Relaxed structures from a DFT study of the reaction Ru(cymene)(tmm)* → Ru(cymene)* + tmm* on Ru(0001) precovered with 5.0 H per nm²

They can include metastable forms and reference structures, such as a clean host or a free molecule. Learned potentials proposed many of the starting structures, and made any amorphous part.

A slab (H8Ru100), relaxed in rev-vdW-DF2 with the first 50 atoms held:
108
Lattice="13.5531 0 0 -6.7765 11.7373 0 0 0 25" pbc="T T F"
Ru 0 1.565 6
Ru 2.711 1.565 6
Ru 5.421 1.565 6
Ru 8.132 1.565 6
Ru 10.842 1.565 6
Ru -1.355 3.912 6
Ru 1.355 3.912 6
Ru 4.066 3.912 6
Ru 6.777 3.912 6
Ru 9.487 3.912 6
Ru -2.711 6.26 6
Ru 0 6.26 6
Ru 2.711 6.26 6
Ru 5.421 6.26 6
Ru 8.132 6.26 6
Ru -4.066 8.607 6
Ru -1.355 8.607 6
Ru 1.355 8.607 6
Ru 4.066 8.607 6
Ru 6.776 8.607 6
Ru -5.421 10.955 6
Ru -2.711 10.955 6
Ru 0 10.955 6
Ru 2.711 10.955 6
Ru 5.421 10.955 6
Ru 1.355 0.782 8.138
Ru 4.066 0.782 8.138
Ru 6.777 0.782 8.138
Ru 9.487 0.782 8.138
Ru 12.198 0.782 8.138
Ru 0 3.13 8.138
Ru 2.711 3.13 8.138
Ru 5.421 3.13 8.138
Ru 8.132 3.13 8.138
Ru 10.843 3.13 8.138
Ru -1.355 5.477 8.138
Ru 1.355 5.477 8.138
Ru 4.066 5.477 8.138
Ru 6.777 5.477 8.138
Ru 9.487 5.477 8.138
Ru -2.711 7.825 8.138
Ru 0 7.825 8.138
Ru 2.711 7.825 8.138
Ru 5.421 7.825 8.138
Ru 8.132 7.825 8.138
Ru -4.066 10.172 8.138
Ru -1.355 10.172 8.138
Ru 1.355 10.172 8.138
Ru 4.066 10.172 8.138
Ru 6.777 10.172 8.138
Ru -0.002 1.563 10.26
Ru 2.716 1.56 10.26
Ru 5.427 1.567 10.261
Ru 8.124 1.568 10.26
Ru 10.837 1.567 10.27
Ru -1.356 3.913 10.274
Ru 1.355 3.91 10.279
Ru 4.065 3.909 10.269
Ru 6.776 3.915 10.272
Ru 9.487 3.914 10.269
Ru -2.716 6.264 10.263
Ru -0.003 6.26 10.273
Ru 2.714 6.262 10.273
Ru 5.426 6.258 10.263
Ru 8.131 6.261 10.275
Ru -4.065 8.602 10.264
Ru -1.355 8.606 10.266
Ru 1.353 8.606 10.261
Ru 4.066 8.602 10.274
Ru 6.78 8.607 10.265
Ru -5.419 10.956 10.275
Ru -2.711 10.954 10.274
Ru 0.001 10.956 10.27
Ru 2.712 10.956 10.267
Ru 5.423 10.954 10.282
Ru 4.074 0.795 12.347
Ru 9.482 0.801 12.344
Ru 5.435 3.123 12.331
Ru 8.133 3.127 12.327
Ru 10.834 3.139 12.333
Ru -1.379 5.485 12.349
Ru 6.791 5.469 12.335
Ru 9.489 5.475 12.332
Ru -2.702 7.83 12.33
Ru 0.004 7.821 12.332
Ru 8.146 7.818 12.335
Ru 1.357 0.802 12.371
Ru 6.776 0.799 12.357
Ru 12.192 0.819 12.375
Ru -0.018 3.12 12.354
Ru 2.72 3.117 12.352
Ru 1.346 5.484 12.376
Ru 4.081 5.463 12.372
Ru 2.674 7.848 12.354
Ru 5.435 7.819 12.374
Ru -4.049 10.144 12.354
Ru 6.797 10.148 12.376
Ru -1.36 10.155 12.36
Ru 1.367 10.154 12.356
Ru 4.034 10.166 12.373
H 0.017 0.032 13.414
H 2.734 0.012 13.413
H 10.802 0.029 13.424
H -0.029 4.711 13.421
H 2.738 4.681 13.422
H 4.092 7.024 13.41
H 5.444 9.356 13.426
H 0.004 10.954 13.413
